Fe₂Co₃Ni₂, (100) slab, about 8 Å thick (on the ordered crystal's own axes), with Ru for the outermost Fe by r2SCAN meta-GGA → electronic DOS in a window of about ±0.2 eV centered on the Fermi energy 0.752 states/eV per atom, spin polarisation of the electronic states near the Fermi level -64.23 %, maximum local spin moment 2.997 μB
Co6NiPd in Pmm2 by EAM (force field) → mixing energy relative to Co₃Ni and Co₃Pd in the P6̄m2 structure 4.864 meV/atom
trigonal Nb₃Mo₃CN₅ in P3m1, #156, phosphorus on the carbon site, 1 in 4 by r2SCAN meta-GGA → electronic DOS in a window of about ±0.4 eV centered on the Fermi energy 0.435 states/eV per atom
orthorhombic NbNiB₂ in Pnma, #62, (001) face, 4.1 Å film by GGA-PBEsol → electronic DOS in a window of about ±0.2 eV centered on the Fermi energy 0.647 states/eV per atom
Cs2NiH4 in I4/mmm by r2SCAN meta-GGA → enthalpy of formation -0.25 eV/atom
CaSnTeO6 in P312, (11-20) surface, 7.9 Å film by HISS → calculated energy gap 3.98 eV
tetragonal W₂RhCo in I4/mmm, #139, silver on the rhodium site, 1 in 8 by DFT-LDA → electronic DOS in a window of about ±0.4 eV centered on the Fermi energy 0.676 states/eV per atom
tetragonal ordered LiIn₀.₅Al₀.₅Se₂ in I4̄2m, #121, germanium on the indium site, 1 in 4 by r²SCAN+rVV10 → calculated largest eigenvalue gap in the neighborhood of the Fermi level 0.799 eV, calculated ε(lowest unoccupied) − ε(highest occupied) 0.000 eV